Computed values

Q: What does r2SCAN meta-GGA give for vacancy-mediated Al diffusion in MoSi2 in I4/mmm (occupying the Si lattice site, associated with a missing Si atom) (remark: not checked against measurements; may not be converged with the cell's size)?
A: The solute–vacancy binding energy (positive = attractive) is -0.22 eV.